Calculated properties

trigonal Mo2PtC in P-3m1 by HSE -> electronic DOS in a window of about ±0.4 eV centered on the Fermi energy 0.527 states/eV per atom
trigonal Hf2TiC3 in P-3m1, P replacing C (site 3 of 4), 1/24 substitution by GGA-PBEsol -> ΔE_sub 0.81 eV
hexagonal PtPd(11-20) in P-6m2, film thickness 6.8 Å by r²SCAN -> surface energy σ 1.89 J m-2
Ca2CuGa3Al4 in P-4m2, neutral Ca vacancy, 30-atom cell by r²SCAN -> electronic DOS in a window of about ±0.4 eV centered on the Fermi energy 0.281 states/eV per atom